Crystal	Case	Functional	Remark	log10(k_reverse [s⁻¹]) at 125 °C, incl. ZPE	log10(k_reverse [s⁻¹]) at 400 °C, incl. ZPE
normal Si–Si bond in the vicinity of the Si(001)-SiO2 interface (model no. 3)	1.6 Å into the Si from interface 1, total charge +1, reaction: Si-H-Si → Si-Si + H on a nearby anion	HISS + transition-state theory with a kT/h prefactor	one path at one site in one model; the products have a lower arrangement; not checked against measurements	1.0	6.1
Si dangling bond with three Si back-bonds near the SiO2/Si0.75Ge0.25(001) interface, the Si0.75Ge0.25 strained to Si	0.8 Å into the Si0.75Ge0.25 from interface 2, total charge 0, reaction: Si• + H2O → Si-OH + H	HISS + transition-state theory with a kT/h prefactor	one path at one site in one model; the bonds that change differ from those named; the released atom ends up bonded, not free; not checked against measurements	0.1	5.5